| Crystal | Symmetry | Case | Theory | Remark | Result |
|---|---|---|---|---|---|
| gas-phase dissociative ionization e⁻ + Mg(allyl)2 → Mg(allyl)⁺ + allyl + 2 e⁻ | - | - | PBE0-D3(BJ)//ωB97X-D3(BJ) | not checked against measurements | thermodynamic energy threshold E_thr at 0 K 8.81 eV |
| layered hexagonal (held flat) AlN with O on 12.5% of the anion sites and compensating vacancies on 4.17% of the cation sites | - | stress-free, Al46N42O6 cell | r2SCAN+rVV10 | - | cell volume normalized per cation site 19.26 Å3; lattice parameter ratio c/a 1.250 |
| gaseous InBr3(PMe3) | - | name: tribromo(trimethylphosphine)indium | ωB97M-V//ωB97X-D3(BJ) | not checked against measurements | vertical ionization energy 9.53 eV; adiabatic ionization energy (cation is a weakly bound complex of fragments) 8.76 eV; EA (adiabatic) 1.48 eV; VDE of the anion 2.68 eV |
| α-alumina | - | lanthanum on the aluminum site, charge +2, spin 1, about C1 symmetry, nucleus: La with 10 O at 2.13 to 3.02 Å, part of the defect, 4.14 Å from the atom with the most spin | r2SCAN on HSE06 geometries | the isotropic part lacks core polarization | isotropic hyperfine constant a_iso of ¹³⁹La 63.8 MHz; anisotropic ¹³⁹La hyperfine coupling constant b (A∥ = a + 2b) 21.9 MHz |
| methylated amorphous SiO2 as a model for SiOCH, with 2.8 Si–CH3 nm⁻² and 1.4 OH nm⁻² | - | reaction [C4H10O3Si]H* + RuO4 → [C4H10O3Si]RuO3(OH)* at a full inhibitor layer of butyltrihydroxysilane (bound by Si(nBu)(OH)3 → SiC4H11O3* + H*; 2.8 per nm²), less one molecule per cell,, cell footprint 1.45 nm² | HSE06-D3(BJ)//r2SCAN+rVV10 | not checked against measurements; an unconfirmed saddle; one patch of a glass that a learned potential made; the slab may have a lower form | E_TS − E(separated reactants) 0.77 eV; surface reaction barrier starting from the adsorbed state 1.59 eV |
| AlH(CH3)I(a) → Al(CH3)I(a) + H(a) on the Al-terminated (110) face of Al3Ta | - | - | harmonic transition-state theory on rev-vdW-DF2 | this method missed its lab check on barriers | 200 °C forward rate constant, log10(k/s⁻¹) 7.0; 300 °C forward rate constant, log10(k/s⁻¹) 8.2; 400 °C forward rate constant, log10(k/s⁻¹) 9.1; log10 of the fraction of gas-phase collisions with the surface that lead to reaction at 300 °C 0.0 |
| Ru in place of Al at the Σ = 9 (221) symmetric tilt grain boundary (tilt axis [1-10]) in CsCl-type RuAl | - | in place of an aluminum atom 2.6 Å from the boundary plane, one antisite atom per 0.80 nm² | r2SCAN meta-GGA | not checked against measurements | solute segregation energy, referenced to a substitutional site in bulk RuAl (negative values favour segregation) 0.15 eV |
| zinc-blende aluminum arsenide | - | titanium on the aluminum site, charge state +1 | HSE06 hybrid DFT | - | Ti–As interatomic distance (4 closest As neighbours) 2.47 angstrom; spring constant along the Ti–As axis for each of the 4 nearest As atoms 7.3 eV/Å² |
| the gas-phase reaction B(NEtMe)3 + HF → BF(NEtMe)2 + HNEtMe | - | - | ωB97M(2)//PBE0-D3(BJ) | not checked against measurements | enthalpy of reaction at 298 K -62.3 kJ mol⁻¹ |
| amorphous In-Ga-Zn oxide (In:Ga:Zn = 1:4:1) | - | Ga atom (bonded to 4 O; 2.82 Å from the defect) at interstitial H (charge +1; as a hydroxyl; nearest metals In at 2.4 Å, Ga at 2.5 Å, Ga at 2.6 Å, Ga at 2.8 Å and Ga at 3.0 Å) | r2SCAN meta-GGA | such values missed their lab check; a learned potential made the glass | ⁷¹Ga quadrupolar coupling constant C_Q -17.5 MHz; quadrupole asymmetry parameter η 0.47 |
| In-Ga-Zn oxide (amorphous, 2:1:2 metal atomic ratio) | - | In atom (bonded to 5 O; 2.77 Å from the defect) at interstitial H (charge +1; as a hydroxyl; nearest metals Zn at 2.5 Å, Zn at 2.6 Å, In at 2.8 Å, Zn at 2.9 Å and Zn at 3.0 Å) | r2SCAN meta-GGA | such values missed their lab check, which had only other elements; a learned potential made the glass | ¹¹⁵In quadrupole coupling C_Q (eQV_zz/h) -221 MHz; quadrupole asymmetry parameter η 0.32 |
| gas-phase dissociative ionization e⁻ + tBuSH → CH3C(CH2)(CH3)SH + H⁺ + 2 e⁻ | - | parent molecule: tert-butanethiol | PBE0-D3(BJ)//ωB97X-D3(BJ) | not checked against measurements | thermodynamic energy threshold E_thr at 0 K 17.74 eV |
| Li3Pb | Fm-3m | r2SCAN structure | HSE06 + Boltzmann transport with a constant mean free path | not checked against measurements | transverse orbital magnetoresistance Δρ/ρ at Bλ = 100 T nm (averaged over three axes) 0.62 %; transverse orbital magnetoresistance Δρ/ρ at Bλ = 1000 T nm (averaged over three axes) 23 %; longitudinal Lorentz-force magnetoresistance Δρ/ρ_0 (three-axis mean, B × mean free path = 100 T nm) 0.54 %; longitudinal Lorentz-force magnetoresistance Δρ/ρ_0 (three-axis mean, B × mean free path = 1000 T nm) 18 % |
| gaseous BHF2⁺ | - | doublet, much stretched, cation of: difluoroborane | ωB97X-D3(BJ) | DFT may falsely share the charge between the ion's pieces | harmonic frequency 1 of 6 (lowest to highest) 477 cm⁻¹; harmonic frequency 2 of 6 (lowest to highest) 519 cm⁻¹; harmonic frequency 3 of 6 (lowest to highest) 524 cm⁻¹; harmonic frequency 4 of 6 (lowest to highest) 905 cm⁻¹; harmonic frequency 5 of 6 (lowest to highest) 1069 cm⁻¹; harmonic frequency 6 of 6 (lowest to highest) 1870 cm⁻¹ |
| zirconium nitride | Fm-3m | shear displacement of 1/2[1-10] across the (111) slip plane | LDA on r2SCAN geometries | not checked against measurements | unstable stacking energy, atoms relaxed only perpendicular to the fault plane 2477 mJ/m² |
| the aqueous conversion of [Al(H2P2O7)(H2O)5]⁺ (octahedral, singlet, ligand bound by 1 phosphoryl O, protonated at phosphoryl O ×2) to [Al(H2P2O7)(H2O)4]⁺ (octahedral, singlet, ligand bound by 2 phosphoryl O, protonated at phosphoryl O ×2) | - | balanced by liquid water; ligand, in any protonation state: pyrophosphate | ωB97M-V/SMD//B3LYP-D4 with no outer waters | not checked against measurements | standard free energy change ΔG° at 25 °C -20.9 kJ mol⁻¹ |
| clean W(110) | - | ordered monolayer of the carboxylic acid C19H38O2 (R-COOH → RCOO* + ½ H2, R = octadecyl) | optB88-vdW on rev-vdW-DF2 geometries | this kind of calculation missed its lab check; at one density or more, a carboxylate has bent over, and binds through its carbon too | optimal packing density among 3.54, 4.04 and 4.72 (lowest energy per molecule) 3.54 molecules/nm² |
| wz-GaN:Li,Si with 12.5% Li and 25% Si as percentages of all cation sites | - | single-domain, fully relaxed Ga30Si12Li6N48 supercell, one special quasi-random structure | GGA-PBEsol | not checked against measurements | elastic constant C11 318 GPa; elastic constant C12 113 GPa; elastic constant C13 87 GPa; elastic constant C33 352 GPa; elastic constant C44 89 GPa |
| amorphous In-Ga-O with In:Ga = 1:2 | - | Ga atom (neighbours O at 1.79, 1.86, 1.86 and 1.89 Å; nearest metal Ga at 3.10 Å; 3.91 Å from the defect) at an O vacancy (charge +1; the missing O was bonded to 3 Ga; nearest metals Ga at 1.6 Å, Ga at 1.9 Å, Ga at 2.2 Å, In at 3.2 Å and Ga at 3.7 Å) | HSE06 on r2SCAN geometries | a learned potential made the glass; this form is never the stable one in HSE06 | l = 0 component of the spin population in the atom's PAW augmentation sphere 0.004 electrons; p-projected spin density integrated over the atomic PAW sphere 0.004 electrons; net spin of d character in the atom's projector augmented-wave sphere 0.001 electrons |
| the reaction Al(Me-amd)(CH3)2* → Al(Me-amd)(CH3)* + CH3* on Al/Sc-terminated Al3Sc(111) | - | Me-amd: N,N'-dimethylacetamidinate | r2SCAN+rVV10//rev-vdW-DF2 | the same calculation in rev-vdW-DF2 missed its lab check | activation energy from the adsorbed reactant 0.57 eV; transition-state energy referenced to the vapour-phase reactant -0.81 eV |
| cubic indium oxide | - | zinc on the indium site, charge 0, spin 1/2, on the In site with 6 O at a mean 2.19 Å, about C2 symmetry, nucleus: In with 6 O at 2.17 to 2.22 Å, 4.69 Å from the atom with the most spin, mean of 2 alike | r2SCAN on HSE06 geometries | a lower, rearranged state exists; the isotropic part lacks core polarization | A_iso(¹¹⁵In) -11.3 MHz; b(¹¹⁵In) (A∥ = a + 2b) 0.23 MHz |
| amorphous Ta2O5 film surface with an areal OH density of 4.7/nm² | - | MoO2Cl2 adsorbed on a full inhibitor layer of trimethoxy(propyl)silane (bound by Si(nPr)(OMe)3 + H* → SiC5H13O2* + CH4O; 1.6 per nm²), cell footprint 1.27 nm² | rev-vdW-DF2//r2SCAN+rVV10 | not checked against measurements; one patch of a glass that a learned potential made; the slab has a lower form | E_ads of the molecule (negative = bound) -0.81 eV |
| HfZrO4 | Pc | vacancy of O next to interstitial H, polar orthorhombic phase, Hf and Zr in alternate (001) planes, charge -2, spin 1/2, on the O site with 1 Hf and 2 Zr at a mean 2.11 Å, about C1 symmetry, nucleus: Zr with 1 H at 1.99 Å and 6 O at 2.12 to 2.48 Å, with the most spin | PBEsol on HSE06 geometries | hardly checked against measurements for such a metal; much of the isotropic part may be the PAW potential's error; the isotropic part is numerically unsure by about 3 MHz; the orbital term is left out, and may be large; the isotropic part lacks core polarization | ⁹¹Zr Fermi contact term A_iso -65.6 MHz |
| reaction CH3C(CH3)CH3* → CH3C(CH2)CH3* + H* on Ru/Si-terminated CsCl-type RuSi(110) | - | - | r2SCAN+rVV10//rev-vdW-DF2 | the same calculation in rev-vdW-DF2 missed its lab check | activation energy from the adsorbed reactant 0.55 eV |
| acid hydrolysis of the Si–N bond in the silicon nitride cluster model Si(NHSiH3)2(NH2)-NH2 by H3O⁺ in aqueous solution | - | 3 additional explicit water molecules, 1 M etchant, associative mechanism | ωB97M-V/C-PCM//B3LYP-D4 | this method missed its lab check; the vibrations don't confirm a saddle; ωB97M-V's Si-N barriers are far below those from measured etch rates | largest free energy barrier at 25 °C measured from the reactants or any preceding minimum 21.1 kJ mol⁻¹; log10 of the per-bond transition state theory rate in s⁻¹ at 25 °C in 1 M etchant 9.1 |
| In-Ga-Zn oxide (amorphous, 4:1:1 metal atomic ratio) | - | In atom (bonded to 6 O at 2.05 to 2.35 Å), non-defective cell, melt-quench realization 2 | LAK on r2SCAN geometries | such values missed their lab check, which had only other elements; a learned potential made the glass; the sign means little, as η is near 1 | ¹¹⁵In quadrupole coupling C_Q (eQV_zz/h) -222 MHz |
| strontium titanate | Pm-3m | cubic perovskite, (110)[001] shear, remaining stress components relaxed | r2SCAN meta-GGA | in r2SCAN the structure is unstable, or nearly so, even before it's strained | length of the most stretched Sr–O bond at 38.5% shear strain 3.158 angstrom; length of the most stretched Sr–O bond at 42% shear strain 3.230 angstrom; length of the most stretched Sr–O bond at 45.5% shear strain 3.305 angstrom; length of the most stretched Sr–O bond at 49% shear strain 3.382 angstrom; length of the most stretched Sr–O bond at 52.5% shear strain 3.458 angstrom |
| oxygen interstitial defect in a-In-Zn-O, In/Zn = 1/3 | - | at a site where it rests at charge 0 as a peroxide ion, with O bonded to Zn at 2.07 Å, In at 2.28 Å, In at 2.41 Å, and O bonded to Zn at 2.05 Å, Zn at 2.10 Å, In at 2.22 Å | HSE06 hybrid DFT | a learned potential made the glass; not checked against measurements, and a related check on crystals missed; a single hole may be bound too weakly; one site in one model; includes a lasting rearrangement of the glass | effective correlation energy U -0.20 eV |
| Pca2₁ HfO2 with 3.12% Mg on cation sites, compensated by vacancies on 1.56% of O sites | - | (001)-oriented film, ε = -2% (biaxial), one Hf31MgO63 special quasirandom structure, monodomain, x1 along the long cell axis, x3 along P referenced to fluorite | GGA-PBEsol | not checked against measurements | effective thin-film piezoelectric coefficient d33,f (substrate-clamped, along the surface normal) -1.40 pm/V |
| N occupying the oxygen site in amorphous 1:2:1 In-Ga-Zn oxide | - | at the oxygen site bound to gallium at 1.82 and 1.90 Å and to indium at 2.20 Å before defect formation | HSE06 (relaxed in HSE06) | a learned potential made the glass; not checked against measurements, and a related check on crystals missed; one site in one model | incorporation energy of ½N2 into the O vacancy (initial charge 0, final charge -1, Fermi energy at the CBM, negative if exothermic) 0.03 eV; incorporation energy of ½N2 into the O vacancy (initial charge +2, final charge -1, Fermi energy at the CBM, negative if exothermic) -0.03 eV |
| clean Ir(111) | - | C atom (bonded to 2 H and C, and to Ir of the surface; one of 2 alike) of intact adsorbed C2H4, adsorption density 0.98 nm⁻² | r2SCAN on r2SCAN+rVV10 geometries | - | ground-state QTAIM charge of C -0.10 e; q_Bader(C) with the core hole (hole charge included) -1.10 e; ΔN_Bader of the adsorbate (core-hole state minus ground state, overestimates charge transfer) 0.81 |
| solid Ga(C8H14NO)Cl2 (C8H14NO has SMILES CC([O-])=CC(C)=NC(C)C) | - | 4 formula units per primitive cell of the P21/c molecular crystal | rev-vdW-DF2 | - | shortest intermolecular Ga···C distance 3.91 angstrom |